{"compound": "Nb₃Ni₁₂Rh₈B₆", "space_group": "Fm3̄m, no. 225", "method": "DFT (r2SCAN)", "remark": "the magnetic order is undecided", "magnetic moment [Bohr magnetons per atom]": 0.12}
{"compound": "BaV3S6", "space_group": "P-31m", "method": "DFT (r2SCAN)", "remark": "the magnetic order is undecided", "magnetic moment [Bohr magnetons per atom]": 0.50}